Relaxed structures from a DFT study of Zn on Al's site near the interface of amorphous Al2O3 on amorphous InGa3Zn2O8

They can include metastable forms and reference structures, such as a clean host or a free molecule. Learned potentials proposed many of the starting structures, and made any amorphous part.

A periodic cell (Al51Ga30In10O158Zn21, charge +1), relaxed in HSE06:
270
Lattice="11 0 0 0 11 0 0 0 25.3497" pbc="T T T"
O 5.402 6.787 0.051
O 8.099 9.645 0.085
Ga 8.358 3.843 0.203
O 0.315 9.914 0.268
In 2.421 3.794 0.374
Zn 3.604 0.677 0.679
Zn 7.692 0.428 0.782
Ga 5.366 4.97 0.946
Ga 9.629 9.132 0.926
Ga 3.169 7.166 1.033
O 5.754 3.119 1.21
O 3.537 5.346 1.217
O 8.892 5.402 1.159
In 10.88 6.159 1.231
O 1.389 7.707 1.236
O 8.926 2.783 1.619
O 0.328 0.989 1.735
O 2.951 2.282 1.689
Zn 10.873 2.861 1.698
O 3.274 10.149 1.781
Zn 1.437 9.74 1.898
O 6.307 0.354 2.179
O 9.017 10.541 2.232
O 9.803 7.805 2.328
O 0.636 4.478 2.37
O 3.916 7.746 2.641
Ga 6.034 2.066 2.657
O 5.903 5.561 2.662
Zn 8.212 6.458 2.688
O 7.075 8.052 2.691
Ga 10.321 0.392 3.19
Zn 8.611 3.75 3.232
Ga 5.561 7.316 3.337
In 7.301 9.981 3.431
Ga 2.817 2.038 3.475
Ga 3.857 9.944 3.476
O 0.394 9.832 3.61
O 7.283 2.475 3.936
O 4.643 2.563 3.859
Zn 4.755 4.613 3.897
O 0.909 6.737 3.895
Ga 10.674 8.086 3.95
Ga 1.23 4.828 4.081
O 2.884 0.389 4.196
Zn 2.758 7.152 4.241
O 10.015 1.809 4.346
O 8.566 5.319 4.257
O 5.441 9.678 4.342
O 1.761 2.99 4.578
O 3.083 5.255 4.65
O 2.995 8.908 4.96
O 8.558 10.661 4.97
O 5.209 7.201 5.146
Zn 1.62 10.314 5.142
Ga 8.278 1.519 5.207
Ga 5.442 2.483 5.58
O 5.866 4.287 5.589
O 9.969 8.029 5.613
O 0.48 4.709 5.816
Zn 10.644 2.931 5.911
Ga 4.63 8.825 5.964
O 6.597 1.168 6.092
In 7.762 5.01 6.194
Zn 4.756 5.863 6.423
O 8.696 2.876 6.495
In 2.392 3.877 6.532
Zn 10.716 6.359 6.582
O 4.014 2.469 6.748
In 9.076 9.573 6.712
O 0.59 10.294 6.711
O 4.512 10.433 6.951
O 7.049 9.176 7.218
Ga 6.276 10.829 7.363
O 0.925 2.496 7.463
O 9.152 5.732 7.452
O 1.289 7.084 7.476
O 3.57 5.106 7.732
O 6.274 6.001 7.655
O 4.207 8.036 7.745
Zn 1.462 0.627 7.777
Ga 0.834 8.771 7.818
O 8.84 0.268 8.081
Ga 4.413 1.931 8.452
In 8.019 2.223 8.486
O 10.083 8.872 8.485
Ga 3.842 9.784 8.635
O 6.098 1.173 8.685
Zn 2.837 6.709 8.7
In 6.153 7.824 8.779
O 3.128 0.73 8.87
O 2.038 9.499 8.946
Ga 5.443 4.838 8.967
O 7.11 3.996 9.094
Ga 0.354 2.754 9.246
Zn 8.767 5.134 9.228
O 9.628 3.22 9.528
O 4.468 3.311 9.65
O 5.451 9.706 9.604
O 0.251 0.877 9.697
O 1.599 3.973 9.844
Ga 9.585 10.945 9.785
Ga 9.47 7.927 9.935
O 4.846 6.308 9.966
O 7.757 7.321 9.973
Zn 1.929 0.057 10.376
O 10.045 6.248 10.355
Zn 6.271 0.243 10.557
O 8.201 1.009 10.56
O 2.094 6.932 10.632
Ga 3.069 3.369 10.837
O 9.783 9.488 10.997
In 0.721 5.432 11.168
O 2.973 9.817 11.369
O 2.434 1.776 11.532
In 9.121 2.588 11.67
Zn 7.84 6.31 11.751
Ga 4.443 6.37 11.772
Ga 2.199 8.289 11.909
O 10.966 3.543 11.983
O 3.563 4.675 12.049
O 5.324 1.026 12.07
O 8.216 4.457 12.167
O 6.08 6.91 12.42
Zn 3.686 0.16 12.553
O 10.304 1.108 12.84
Ga 1.086 1.571 12.833
Ga 9.859 9.102 12.852
O 3.496 7.463 12.982
O 8.504 7.846 12.962
O 0.633 8.324 13.005
O 0.611 5.647 13.283
Ga 6.193 1.864 13.415
O 1.979 0.098 13.535
Ga 6.75 8.245 13.546
O 8.036 2.112 13.624
O 6.002 3.671 13.693
Al 0.054 4.055 13.696
Zn 4.13 4.15 13.782
O 6.577 10.037 13.791
Al 7.832 4.086 13.851
O 1.295 2.873 14.085
Al 0.711 7.052 14.282
O 9.732 10.029 14.435
Ga 9.461 0.95 14.589
O 9.557 4.028 14.617
O 7.521 5.602 14.815
Al 3.752 7.492 14.82
O 4.231 5.711 15.035
O 5.535 1.364 15.122
O 5.794 7.618 15.099
O 3.382 9.298 15.083
Al 2.025 10.481 15.155
O 2.107 6.778 15.264
O 10.35 7.283 15.341
Al 6.503 10.851 15.32
O 3.323 3.434 15.509
Al 5.902 5.795 15.638
Al 8.791 6.497 15.756
O 8.095 0.378 15.915
O 10.568 1.903 15.901
Al 1.48 2.517 15.857
Al 2.583 5.128 15.899
Al 9.981 8.999 15.937
O 0.707 9.658 16.047
O 2.323 0.961 16.054
O 0.891 4.282 16.146
O 8.301 8.226 16.093
Al 4.83 2.706 16.168
Al 9.892 3.571 16.409
O 5.866 4.131 16.494
O 5.772 9.818 16.521
Al 6.624 8.225 16.73
Al 4.106 9.366 16.71
O 8.174 2.878 16.962
O 9.06 5.184 16.952
O 4.118 7.661 17.014
O 6.758 6.385 17.182
Al 7.39 4.42 17.368
Al 8.079 1.218 17.477
O 2.724 5.322 17.638
O 2.97 10.196 17.65
O 4.397 1.951 17.66
O 1.636 2.527 17.816
Al 1.207 9.618 17.775
Al 2.77 1.025 17.916
O 10.281 9.112 18.124
O 10.398 3.456 18.233
Al 1.276 4.343 18.238
Al 2.97 6.993 18.166
O 1.497 7.957 18.238
O 6.64 0.646 18.334
O 9.455 0.801 18.509
O 6.932 8.559 18.453
O 0.998 0.19 18.608
Al 0.026 1.798 18.571
O 0.224 5.729 18.618
Al 7.35 6.858 18.919
Al 9.565 5.06 18.951
Al 10.851 7.439 18.954
O 7.592 4.785 19.093
O 9.091 6.868 19.079
Al 5.224 1.588 19.206
Al 6.486 10.098 19.353
Al 9.541 10.228 19.367
O 3.498 0.945 19.665
O 4.875 9.36 19.748
O 3.571 6.832 19.8
O 2.014 4.242 20.045
O 6.08 6.474 20.106
O 5.997 2.965 20.154
O 0.584 1.875 20.276
O 8.032 10.024 20.255
Al 1.099 0.123 20.484
Al 6.266 4.739 20.524
O 5.818 0.505 20.613
O 2.247 9.716 20.632
O 9.851 4.708 20.68
O 0.28 7.503 20.675
Al 5.017 7.834 20.696
Al 3.896 10.514 20.677
Al 3.029 5.507 20.808
O 10.542 10.318 20.778
Al 1.422 3.043 21.218
Al 6.643 1.853 21.473
O 4.484 4.741 21.53
Al 0.14 5.816 21.497
Al 1.82 8.119 21.544
O 6.318 8.493 21.804
O 1.876 6.23 21.913
Al 7.676 9.529 21.931
O 8.32 2.35 21.971
O 3.703 8.062 21.98
Al 8.961 4.194 22.137
O 7.265 4.898 22.059
O 1.123 0.373 22.277
O 2.79 2.468 22.262
O 0.507 3.96 22.374
O 4.009 10.943 22.473
Al 10.722 10.171 22.586
Al 4.214 3.419 22.68
O 9.204 9.048 22.702
O 7.183 0.095 22.849
O 5.69 2.465 22.84
O 9.954 6.014 22.789
Al 2.578 0.836 23.035
O 0.902 8.812 23.042
Al 8.516 1.318 23.438
Al 6.776 5.734 23.535
Al 9.383 7.466 23.521
Al 5.459 10.877 23.541
Al 4.238 8.107 23.607
O 10.052 0.5 23.85
O 9.311 3.795 23.929
Al 0.065 4.035 24.035
O 5.143 6.518 23.978
O 7.773 7.032 24.029
O 5.311 9.298 24.267
O 4.126 3.593 24.442
O 2.159 0.626 24.696
Al 5.791 2.61 24.737
O 2.876 7.96 24.699
O 7.601 1.936 24.84
O 6.668 4.473 24.808
Al 1.072 8.383 24.787
O 5.129 0.95 24.885
O 0.951 5.181 25.018
O 10.343 7.703 24.999
O 0.532 2.644 25.076
Zn 6.796 8.364 25.077
Al 0.441 0.779 25.202

A periodic cell (Al51Ga30In10O158Zn21, charge -1), relaxed in HSE06:
270
Lattice="11 0 0 0 11 0 0 0 25.3497" pbc="T T T"
O 8.02 9.532 0.119
Ga 8.336 3.949 0.214
O 0.313 9.909 0.281
In 2.482 3.845 0.396
Zn 7.54 0.325 0.686
Zn 3.599 0.679 0.665
O 5.423 7.099 0.828
Ga 9.61 9.126 0.917
Ga 5.458 5.162 0.974
Ga 3.423 7.263 0.985
O 5.752 3.159 1.205
O 3.592 5.374 1.227
O 8.929 5.487 1.162
In 10.955 6.195 1.221
O 1.504 7.704 1.189
O 8.918 2.871 1.615
O 0.309 1.018 1.729
O 2.951 2.279 1.684
Zn 10.864 2.893 1.67
O 3.286 10.15 1.763
Zn 1.466 9.639 1.887
O 6.297 0.359 2.19
O 8.998 10.52 2.234
O 9.874 7.808 2.327
O 0.664 4.491 2.371
Ga 6.04 2.09 2.629
O 5.979 5.45 2.802
Zn 8.298 6.461 2.759
O 3.847 7.833 2.784
O 7.185 8.016 3.004
Ga 10.322 0.378 3.15
Ga 5.561 7.255 3.177
Zn 8.59 3.749 3.253
Ga 2.818 2.012 3.464
Ga 3.841 9.877 3.471
In 7.286 10.002 3.473
O 0.407 9.831 3.6
O 4.647 2.538 3.874
Zn 4.744 4.58 3.935
O 0.943 6.737 3.939
O 7.274 2.452 3.961
Ga 10.709 8.089 3.962
Ga 1.239 4.829 4.084
O 2.863 0.361 4.168
O 10.028 1.781 4.339
O 8.663 5.285 4.314
Zn 2.796 7.145 4.341
O 5.416 9.805 4.403
O 1.756 2.966 4.577
O 3.083 5.212 4.71
O 8.559 10.66 5.016
O 5.15 7.223 5.089
O 2.96 8.925 5.061
Zn 1.6 10.333 5.14
Ga 8.31 1.517 5.22
Ga 5.474 2.463 5.576
O 5.892 4.265 5.648
O 10.027 8.032 5.64
O 0.514 4.696 5.835
Zn 10.704 2.904 5.87
Ga 4.644 8.846 5.943
O 6.649 1.197 6.166
In 7.795 4.989 6.216
Zn 4.81 5.909 6.406
O 8.758 2.863 6.509
In 2.444 3.879 6.515
Zn 10.741 6.342 6.585
O 4.034 2.442 6.749
In 9.112 9.571 6.731
O 0.585 10.297 6.729
O 4.553 10.43 6.994
O 7.095 9.176 7.268
Ga 6.314 10.823 7.383
O 0.962 2.486 7.467
O 9.18 5.731 7.478
O 1.321 7.057 7.498
O 3.644 5.098 7.74
O 6.308 6.026 7.658
Zn 1.499 0.619 7.768
O 4.233 8.032 7.766
Ga 0.861 8.751 7.803
O 8.859 0.26 8.124
Ga 4.435 1.913 8.455
In 8.032 2.219 8.486
O 10.117 8.835 8.489
O 6.114 1.155 8.725
Zn 2.875 6.701 8.714
Ga 3.87 9.764 8.651
In 6.174 7.825 8.793
O 3.143 0.719 8.879
Ga 5.423 4.835 8.926
O 2.057 9.487 8.939
O 7.105 3.992 9.05
Ga 0.364 2.743 9.232
Zn 8.77 5.128 9.242
O 9.643 3.219 9.552
O 0.258 0.877 9.723
O 4.472 3.295 9.656
O 5.461 9.685 9.656
Ga 9.588 10.961 9.831
O 1.593 3.954 9.878
Ga 9.496 7.912 9.939
O 4.854 6.295 9.974
O 7.777 7.316 9.99
Zn 1.936 0.033 10.363
O 10.054 6.235 10.39
Zn 6.285 0.239 10.577
O 8.21 1.023 10.599
O 2.105 6.9 10.663
Ga 3.076 3.343 10.846
O 9.784 9.48 11.009
In 0.715 5.397 11.223
O 2.974 9.795 11.368
O 2.445 1.739 11.523
In 9.158 2.606 11.702
Zn 7.837 6.314 11.758
Ga 4.434 6.364 11.776
Ga 2.198 8.273 11.922
O 5.326 1.015 12.09
O 10.97 3.558 12.094
O 3.575 4.655 12.057
O 8.18 4.452 12.156
O 6.074 6.912 12.427
Zn 3.685 0.142 12.553
O 10.303 1.057 12.83
Ga 1.082 1.52 12.813
Ga 9.855 9.104 12.867
O 3.502 7.465 13.001
O 8.5 7.845 12.983
O 0.626 8.325 13.01
O 0.664 5.652 13.32
Ga 6.205 1.844 13.434
O 1.987 0.052 13.54
O 8.046 2.099 13.633
Ga 6.743 8.238 13.565
O 6.008 3.652 13.713
Zn 4.139 4.136 13.789
Al 7.832 4.091 13.848
O 6.578 10.032 13.808
Al 0.157 4.066 13.868
O 1.381 2.792 14.042
Al 0.721 7.069 14.3
O 9.717 10.021 14.456
Ga 9.455 0.941 14.594
O 9.534 4.026 14.611
O 7.51 5.61 14.81
Al 3.768 7.511 14.847
O 4.224 5.711 15.032
O 5.537 1.352 15.14
O 5.796 7.614 15.119
O 3.426 9.31 15.117
Al 2.062 10.477 15.177
O 2.116 6.822 15.287
Al 6.499 10.834 15.345
O 10.35 7.286 15.35
O 3.333 3.438 15.521
Al 5.895 5.8 15.65
Al 1.514 2.526 15.819
Al 8.788 6.498 15.751
O 8.087 0.381 15.93
O 10.571 1.919 15.878
O 0.86 4.308 15.854
Al 2.56 5.138 15.858
Al 9.986 9.002 15.965
O 0.716 9.661 16.039
O 2.337 0.975 16.052
O 8.305 8.22 16.117
Al 4.835 2.702 16.18
Al 9.843 3.561 16.391
O 5.861 4.134 16.5
O 5.788 9.792 16.544
Al 6.646 8.219 16.781
Al 4.125 9.354 16.776
O 9.043 5.184 16.944
O 8.155 2.872 16.981
O 4.098 7.637 17.015
O 6.747 6.378 17.196
Al 7.379 4.426 17.382
Al 8.034 1.206 17.506
O 2.645 5.303 17.603
O 2.941 10.212 17.621
O 4.407 1.945 17.67
O 1.637 2.59 17.763
Al 1.203 9.637 17.771
Al 2.774 1.042 17.913
Al 2.921 6.974 18.139
O 10.276 9.137 18.1
O 10.422 3.49 18.191
O 1.477 7.971 18.227
Al 1.272 4.349 18.345
O 6.631 0.597 18.37
O 9.473 0.843 18.465
Al 0.026 1.823 18.522
O 6.934 8.524 18.511
O 0.992 0.233 18.57
O 0.209 5.75 18.581
Al 9.558 5.077 18.957
Al 7.338 6.825 18.969
Al 10.84 7.453 18.961
O 7.601 4.795 19.098
O 9.088 6.878 19.089
Al 5.245 1.53 19.213
Al 9.571 10.288 19.34
Al 6.463 9.989 19.533
O 4.741 9.363 19.576
O 3.473 0.949 19.659
O 3.542 6.792 19.756
O 6.069 2.893 20.137
O 1.959 4.266 20.068
O 6.036 6.433 20.112
O 0.576 1.918 20.231
O 8.103 10.171 20.243
Al 1.099 0.172 20.465
Al 6.224 4.686 20.548
O 5.771 0.449 20.64
Al 4.962 7.844 20.581
O 2.192 9.752 20.584
O 9.876 4.714 20.675
O 0.294 7.502 20.671
Al 3.865 10.485 20.665
Al 3.034 5.501 20.819
O 10.566 10.333 20.756
Al 1.392 3.045 21.244
O 4.45 4.585 21.367
O 6.366 8.735 21.357
Al 6.667 1.797 21.498
Al 0.151 5.832 21.529
Al 1.827 8.165 21.534
O 1.901 6.257 21.924
O 3.694 8.204 21.863
Al 7.731 9.613 21.898
O 8.345 2.359 21.977
O 7.264 4.872 22.038
Al 8.953 4.233 22.147
O 1.098 0.434 22.257
O 2.766 2.479 22.253
O 0.498 3.983 22.393
O 3.978 10.978 22.454
Al 10.73 10.193 22.579
Al 4.218 3.402 22.663
O 9.213 9.065 22.693
O 7.19 0.141 22.823
O 5.702 2.465 22.84
O 9.922 6.038 22.772
Al 2.562 0.853 23.033
O 0.923 8.854 23.029
O 5.068 6.383 23.386
Al 8.533 1.375 23.466
Al 6.649 5.783 23.457
Al 9.335 7.475 23.543
Al 4.292 7.912 23.486
Al 5.434 10.829 23.502
O 10.047 0.501 23.86
O 9.309 3.797 23.945
O 7.711 7.05 23.968
O 5.383 9.188 24.035
Al 0.069 4.002 24.062
O 4.096 3.498 24.421
O 2.933 7.958 24.623
O 2.151 0.602 24.688
Al 5.767 2.605 24.76
O 6.653 4.573 24.839
Al 1.133 8.379 24.769
O 5.168 0.884 24.89
O 7.583 1.94 24.856
O 0.961 5.161 25.015
O 10.368 7.71 24.978
O 0.542 2.624 25.077
Al 0.443 0.768 25.223
Zn 6.654 8.217 25.182

A periodic cell (Al51Ga30In10O158Zn21, net moment 1 μB), relaxed in HSE06:
270
Lattice="11 0 0 0 11 0 0 0 25.3497" pbc="T T T"
O 8.054 9.571 0.104
Ga 8.356 3.894 0.209
O 0.32 9.901 0.28
In 2.456 3.803 0.398
O 5.359 6.944 0.404
Zn 7.615 0.364 0.727
Zn 3.611 0.656 0.666
Ga 9.623 9.121 0.915
Ga 5.41 5.063 0.952
Ga 3.336 7.189 0.977
O 5.756 3.144 1.214
O 8.93 5.439 1.16
In 10.938 6.171 1.226
O 1.476 7.688 1.214
O 3.559 5.329 1.263
O 8.921 2.826 1.622
O 0.321 0.998 1.733
O 2.957 2.253 1.685
Zn 10.865 2.868 1.684
O 3.287 10.132 1.774
Zn 1.463 9.647 1.893
O 6.301 0.35 2.185
O 9.009 10.528 2.227
O 9.845 7.803 2.32
O 0.66 4.469 2.367
Ga 6.044 2.074 2.64
O 5.942 5.523 2.733
Zn 8.26 6.455 2.706
O 3.935 7.763 2.695
O 7.127 8.032 2.814
Ga 10.328 0.376 3.167
Zn 8.599 3.754 3.243
Ga 5.585 7.278 3.357
In 7.301 9.987 3.448
Ga 2.824 2.007 3.468
Ga 3.867 9.902 3.47
O 0.406 9.82 3.602
O 4.649 2.544 3.861
O 7.284 2.459 3.948
Zn 4.738 4.583 3.888
O 0.916 6.723 3.903
Ga 10.686 8.079 3.954
Ga 1.24 4.814 4.079
O 2.894 0.362 4.191
Zn 2.767 7.139 4.232
O 10.027 1.781 4.347
O 8.607 5.308 4.284
O 5.441 9.709 4.376
O 1.773 2.97 4.576
O 3.088 5.237 4.674
O 2.987 8.892 4.986
O 8.561 10.65 4.992
Zn 1.62 10.306 5.133
Ga 8.296 1.508 5.212
O 5.214 7.205 5.172
Ga 5.462 2.47 5.572
O 5.877 4.274 5.605
O 9.991 8.02 5.623
O 0.495 4.69 5.819
Zn 10.67 2.908 5.893
Ga 4.625 8.823 5.969
O 6.619 1.168 6.116
In 7.774 4.995 6.205
Zn 4.771 5.851 6.423
O 8.722 2.861 6.504
In 2.415 3.867 6.521
Zn 10.727 6.341 6.579
O 4.03 2.453 6.745
In 9.094 9.565 6.723
O 0.593 10.282 6.71
O 4.526 10.422 6.973
O 7.072 9.172 7.247
Ga 6.29 10.82 7.367
O 0.945 2.479 7.462
O 9.166 5.72 7.463
O 1.305 7.061 7.479
O 3.59 5.089 7.742
O 6.285 5.997 7.664
Zn 1.482 0.608 7.769
O 4.211 8.029 7.768
Ga 0.847 8.749 7.806
O 8.861 0.259 8.106
Ga 4.426 1.918 8.45
In 8.033 2.215 8.495
O 10.101 8.834 8.477
O 6.109 1.16 8.697
Zn 2.844 6.691 8.711
Ga 3.854 9.77 8.653
In 6.161 7.817 8.786
O 3.139 0.72 8.87
O 2.041 9.494 8.936
Ga 5.444 4.827 8.963
O 7.117 3.986 9.085
Ga 0.367 2.74 9.236
Zn 8.774 5.126 9.237
O 9.647 3.218 9.546
O 5.459 9.693 9.63
O 0.257 0.873 9.712
O 4.475 3.296 9.653
Ga 9.587 10.957 9.816
O 1.594 3.958 9.867
Ga 9.484 7.914 9.934
O 4.854 6.294 9.975
O 7.767 7.318 9.979
Zn 1.933 0.037 10.365
O 10.046 6.237 10.381
Zn 6.281 0.241 10.563
O 8.207 1.024 10.579
O 2.088 6.906 10.643
Ga 3.075 3.352 10.839
O 9.785 9.481 10.998
In 0.709 5.401 11.212
O 2.983 9.796 11.355
O 2.445 1.747 11.512
In 9.154 2.607 11.693
Zn 7.844 6.313 11.752
Ga 4.446 6.361 11.777
Ga 2.2 8.274 11.905
O 5.328 1.019 12.078
O 10.978 3.55 12.079
O 3.577 4.659 12.051
O 8.19 4.454 12.155
O 6.083 6.911 12.425
Zn 3.685 0.149 12.54
O 10.302 1.064 12.819
Ga 1.078 1.539 12.798
Ga 9.863 9.106 12.856
O 3.5 7.461 12.985
O 8.508 7.847 12.97
O 0.633 8.326 13.001
O 0.662 5.65 13.31
Ga 6.205 1.853 13.42
O 1.98 0.064 13.518
O 8.046 2.103 13.625
Ga 6.753 8.242 13.553
O 6.008 3.66 13.708
Al 0.152 4.064 13.847
Zn 4.135 4.135 13.784
Al 7.838 4.09 13.846
O 6.583 10.035 13.798
O 1.377 2.798 14.044
Al 0.724 7.068 14.289
O 9.729 10.026 14.444
Ga 9.463 0.945 14.581
O 9.544 4.026 14.607
O 7.518 5.609 14.81
Al 3.764 7.502 14.825
O 4.227 5.71 15.027
O 5.542 1.36 15.129
O 5.796 7.617 15.105
O 3.409 9.306 15.091
Al 2.045 10.479 15.149
O 2.118 6.815 15.279
O 10.356 7.29 15.342
Al 6.506 10.845 15.33
O 3.332 3.438 15.518
Al 5.9 5.798 15.638
Al 8.796 6.501 15.744
Al 1.516 2.518 15.82
O 8.097 0.383 15.917
O 10.576 1.912 15.88
O 0.858 4.3 15.883
Al 2.562 5.137 15.864
Al 9.989 9.004 15.95
O 2.34 0.96 16.049
O 0.72 9.662 16.038
O 8.306 8.225 16.099
Al 4.841 2.709 16.169
Al 9.876 3.574 16.386
O 5.87 4.137 16.496
O 5.782 9.808 16.531
Al 6.637 8.221 16.747
Al 4.117 9.359 16.731
O 9.062 5.193 16.944
O 8.176 2.886 16.968
O 4.111 7.649 17.012
O 6.756 6.384 17.185
Al 7.392 4.434 17.37
Al 8.069 1.223 17.478
O 2.661 5.31 17.607
O 2.971 10.203 17.644
O 4.408 1.957 17.661
O 1.646 2.579 17.766
Al 1.216 9.633 17.766
Al 2.781 1.036 17.907
Al 2.944 6.982 18.146
O 10.283 9.134 18.106
O 10.431 3.484 18.197
O 1.489 7.968 18.226
O 6.642 0.637 18.334
Al 1.29 4.344 18.343
O 9.468 0.827 18.485
Al 0.033 1.814 18.531
O 6.937 8.55 18.472
O 1.007 0.223 18.576
O 0.228 5.742 18.609
Al 9.565 5.077 18.949
Al 7.349 6.849 18.938
Al 10.852 7.454 18.954
O 7.608 4.797 19.092
O 9.096 6.882 19.076
Al 5.237 1.581 19.209
Al 9.553 10.259 19.35
Al 6.483 10.086 19.385
O 3.494 0.959 19.657
O 4.836 9.372 19.678
O 3.557 6.813 19.77
O 6.035 2.944 20.145
O 2.005 4.25 20.067
O 6.059 6.456 20.097
O 0.592 1.907 20.236
O 8.058 10.079 20.238
Al 1.103 0.155 20.467
Al 6.253 4.724 20.541
O 5.812 0.491 20.611
O 2.229 9.744 20.605
O 9.87 4.716 20.671
O 0.291 7.516 20.669
Al 5.01 7.85 20.651
Al 3.89 10.513 20.666
Al 3.038 5.517 20.821
O 10.554 10.337 20.76
Al 1.41 3.04 21.241
Al 6.662 1.835 21.488
O 4.474 4.679 21.461
Al 0.141 5.838 21.507
Al 1.832 8.15 21.541
O 6.346 8.565 21.651
O 1.883 6.247 21.917
O 3.701 8.124 21.922
Al 7.699 9.563 21.913
O 8.338 2.363 21.976
O 7.267 4.897 22.055
Al 8.967 4.239 22.15
O 1.112 0.418 22.258
O 2.783 2.477 22.263
O 0.498 3.969 22.384
O 4.005 10.973 22.452
Al 10.727 10.186 22.578
Al 4.22 3.417 22.68
O 9.212 9.058 22.694
O 7.19 0.122 22.829
O 5.701 2.472 22.841
O 9.922 6.031 22.764
Al 2.575 0.842 23.032
O 0.916 8.844 23.029
Al 8.529 1.347 23.449
Al 6.705 5.763 23.512
Al 9.353 7.473 23.533
Al 5.452 10.851 23.519
O 5.075 6.404 23.626
Al 4.28 7.989 23.558
O 10.053 0.496 23.855
O 9.321 3.797 23.941
O 7.746 7.033 24.018
Al 0.078 4 24.053
O 5.33 9.251 24.165
O 4.115 3.542 24.439
O 2.893 7.949 24.643
O 2.161 0.596 24.687
Al 5.785 2.61 24.751
O 6.671 4.511 24.827
Al 1.109 8.376 24.771
O 5.157 0.919 24.886
O 7.6 1.934 24.851
O 0.966 5.157 25.015
O 10.368 7.699 24.982
O 0.548 2.619 25.079
Zn 6.711 8.278 25.142
Al 0.451 0.761 25.218
